Calculated properties

Compound & Symmetry & Case & Theory & Ionization energy [eV] \\
\hline
Bi2SeO6 & Ccce & (110) surface, 10.7 Å film & HSE06 & 7.4 \\